Formula  Symmetry  System  Theory  Lowest optical phonon at the zone centre (negative if imaginary) [cm⁻¹]
C8H8Br4  P2_1/c, monoclinic  external pressure of 1 GPa  PET-OMat-S+D3(BJ) (machine-learned potential)  22.63